* gas-phase protonolysis MoOF4 + CH3CH(CH3)OH → MoO(CH3CH(CH3)O)F3 + HF: transition-state theory with Eckart tunneling on PBE0-D3(BJ)//ωB97X-D3(BJ) (remark: the same calculation in ωB97M-V missed its lab check on rates) log₁₀ of the rate coefficient in cm³ molecule⁻¹ s⁻¹ at 100 °C in the high-pressure limit -15.3, log₁₀ of the rate coefficient in cm³ molecule⁻¹ s⁻¹ at 200 °C in the high-pressure limit -15.2, log₁₀ of the rate coefficient in cm³ molecule⁻¹ s⁻¹ at 300 °C in the high-pressure limit -15.2, log₁₀ of the rate coefficient in cm³ molecule⁻¹ s⁻¹ at 400 °C in the high-pressure limit -15.1
* the gas-phase protolysis SiCl(CH3)3 + CH3SH → Si(CH3)3(SCH3) + HCl: transition-state theory with Eckart tunneling on PBE0-D3(BJ)//ωB97X-D3(BJ) (remark: the same calculation in ωB97M-V missed its lab check on rates) log₁₀ of the rate coefficient in cm³ molecule⁻¹ s⁻¹ at 100 °C in the high-pressure limit -32.9, log₁₀ of the rate coefficient in cm³ molecule⁻¹ s⁻¹ at 200 °C in the high-pressure limit -29.1, log₁₀ of the rate coefficient in cm³ molecule⁻¹ s⁻¹ at 300 °C in the high-pressure limit -26.5, log₁₀ of the rate coefficient in cm³ molecule⁻¹ s⁻¹ at 400 °C in the high-pressure limit -24.7
* vapor-phase SiH2Cl2 addition to CrO2Cl2 producing CrO(SiH2ClO)Cl3: transition-state theory with Eckart tunneling on CCSD(T)//ωB97X-D3(BJ) (remark: not checked against measurements; part of the path wasn't followed, so the barrier may be higher; may be far slower at low pressure; its basis overbinds saddles with such heavy atoms, so the barrier is probably too low) log₁₀ of the rate coefficient in cm³ molecule⁻¹ s⁻¹ at 100 °C in the high-pressure limit -34.1, log₁₀ of the rate coefficient in cm³ molecule⁻¹ s⁻¹ at 200 °C in the high-pressure limit -30.1, log₁₀ of the rate coefficient in cm³ molecule⁻¹ s⁻¹ at 300 °C in the high-pressure limit -27.4, log₁₀ of the rate coefficient in cm³ molecule⁻¹ s⁻¹ at 400 °C in the high-pressure limit -25.5
* the gas-phase protolysis Ir(EtCp)(CO)2 + HI → IrI(CO)2 + EtCpH, EtCpH: 1-ethylcyclopentadiene: transition-state theory with Eckart tunneling on PW6B95-D3(BJ)//ωB97X-D3(BJ) (remark: the same calculation in ωB97M-V missed its lab check on rates) log₁₀ of the rate coefficient in cm³ molecule⁻¹ s⁻¹ at 100 °C in the high-pressure limit -26.5, log₁₀ of the rate coefficient in cm³ molecule⁻¹ s⁻¹ at 200 °C in the high-pressure limit -23.9, log₁₀ of the rate coefficient in cm³ molecule⁻¹ s⁻¹ at 300 °C in the high-pressure limit -22.1, log₁₀ of the rate coefficient in cm³ molecule⁻¹ s⁻¹ at 400 °C in the high-pressure limit -20.9
* Ir(CH2CHCH2)(CO)2 + CH3CH2I → Ir(CH2CHCH2)(C2H5)I(CO)2 (gas phase, oxidative addition): transition-state theory with Eckart tunneling on ωB97M-V//ωB97X-D3(BJ) (remark: this method missed its lab check on rates; may be far slower at low pressure; backside and radical paths weren't searched) log₁₀ of the rate coefficient in cm³ molecule⁻¹ s⁻¹ at 100 °C in the high-pressure limit -35.2, log₁₀ of the rate coefficient in cm³ molecule⁻¹ s⁻¹ at 200 °C in the high-pressure limit -31.0, log₁₀ of the rate coefficient in cm³ molecule⁻¹ s⁻¹ at 300 °C in the high-pressure limit -28.2, log₁₀ of the rate coefficient in cm³ molecule⁻¹ s⁻¹ at 400 °C in the high-pressure limit -26.3
* protolytic elimination of HF from W(NH2)F5 + NH3 to form W(NH2)2F4 in the gas phase: transition-state theory with Eckart tunneling on PW6B95-D3(BJ)//ωB97X-D3(BJ) (ωB97X-V for some structures) (remark: the same calculation in ωB97M-V missed its lab check on rates) log₁₀ of the rate coefficient in cm³ molecule⁻¹ s⁻¹ at 100 °C in the high-pressure limit -23.2, log₁₀ of the rate coefficient in cm³ molecule⁻¹ s⁻¹ at 200 °C in the high-pressure limit -21.3, log₁₀ of the rate coefficient in cm³ molecule⁻¹ s⁻¹ at 300 °C in the high-pressure limit -20.0, log₁₀ of the rate coefficient in cm³ molecule⁻¹ s⁻¹ at 400 °C in the high-pressure limit -19.1
* the gas-phase protolysis SiH(N(CH3)2)3 + PH3 → CH3N(CH3)Si(N(CH3)2)(PH2)N(CH3)CH3 + H2: transition-state theory with Eckart tunneling on r2SCAN-D4//ωB97X-D3(BJ) (remark: the same calculation in ωB97M-V missed its lab check on rates) log₁₀ of the rate coefficient in cm³ molecule⁻¹ s⁻¹ at 100 °C in the high-pressure limit -44.7, log₁₀ of the rate coefficient in cm³ molecule⁻¹ s⁻¹ at 200 °C in the high-pressure limit -38.3, log₁₀ of the rate coefficient in cm³ molecule⁻¹ s⁻¹ at 300 °C in the high-pressure limit -34.0, log₁₀ of the rate coefficient in cm³ molecule⁻¹ s⁻¹ at 400 °C in the high-pressure limit -31.0
* gas-phase protolysis Sc(Me-amd)3 + CH3OH → Sc(Me-amd)2(CH3O) + HMe-amd, HMe-amd: N,N'-dimethylacetamidine, Me-amd: N,N'-dimethylacetamidinate: transition-state theory with Eckart tunneling on r2SCAN-D4//ωB97X-D3(BJ) (remark: the same calculation in ωB97M-V missed its lab check on rates; overstated, as the saddle lies below the reactants) log₁₀ of the rate coefficient in cm³ molecule⁻¹ s⁻¹ at 100 °C in the high-pressure limit -9.4, log₁₀ of the rate coefficient in cm³ molecule⁻¹ s⁻¹ at 200 °C in the high-pressure limit -10.0, log₁₀ of the rate coefficient in cm³ molecule⁻¹ s⁻¹ at 300 °C in the high-pressure limit -10.9, log₁₀ of the rate coefficient in cm³ molecule⁻¹ s⁻¹ at 400 °C in the high-pressure limit -11.6